[CCSD(T)//ωB97X-D3(BJ)] gaseous Zn(NCO)2, name: bis(isocyanato)zinc (remark: not checked against measurements): IP_vert = 10.98 eV, adiabatic ionization energy = 10.90 eV, vertical electron affinity = 0.24 eV, EA (adiabatic) = 1.23 eV, vertical detachment energy of the anion = 2.70 eV
[B2GP-PLYP-D3(BJ)//ωB97X-D3(BJ)] gaseous ZrOBr, name: bromooxozirconium (remark: not checked against measurements): IP_vert = 7.12 eV, adiabatic ionization energy = 7.10 eV, EA (adiabatic) = 1.50 eV, vertical detachment energy of the anion = 1.53 eV
[PBE0-D3(BJ)//ωB97X-D3(BJ)] gaseous ZnMe(OSiH3), name: methyl(siloxo)zinc (remark: not checked against measurements): IP_vert = 10.07 eV, adiabatic ionization energy = 9.66 eV, EA (adiabatic) = 0.14 eV, vertical detachment energy of the anion = 1.14 eV
[B2GP-PLYP-D3(BJ)//ωB97X-D3(BJ)] gaseous La(vinyl)Cl2, name: dichloro(vinyl)lanthanum (remark: not checked against measurements): IP_vert = 9.48 eV, IE_ad (rearranged cation structure) = 8.25 eV, vertical electron affinity = 0.93 eV, EA (adiabatic) = 1.08 eV, vertical detachment energy of the anion = 1.22 eV
[r2SCAN-D4//ωB97X-D3(BJ)] gaseous GeH2(SMe2), name: (dimethyl sulfide)dihydridogermanium (remark: not checked against measurements): IP_vert = 7.78 eV, adiabatic ionization energy = 7.12 eV, adiabatic electron affinity for forming the anion as weakly bound fragments = 0.44 eV, anion vertical detachment energy (anion consists of loosely bound fragments) = 1.59 eV
[PBE0-D3(BJ)//ωB97X-D3(BJ)] gaseous Si(OH)4, name: tetrahydroxysilane (remark: not checked against measurements): IP_vert = 11.38 eV, adiabatic ionization energy = 10.71 eV
[r2SCAN-D4//ωB97X-D3(BJ)] gaseous TiCl3(NEt2), name: trichloro(diethylamido)titanium (remark: not checked against measurements): IP_vert = 8.87 eV, vertical electron affinity = 1.16 eV, EA (adiabatic) = 1.74 eV, vertical detachment energy of the anion = 2.03 eV
[r2SCAN-D4//ωB97X-D3(BJ)] gaseous MnOF, name: fluorooxomanganese (remark: not checked against measurements): IP_vert = 10.31 eV, adiabatic ionization energy = 9.91 eV, vertical electron affinity = 2.20 eV, EA (adiabatic) = 2.34 eV, vertical detachment energy of the anion = 2.47 eV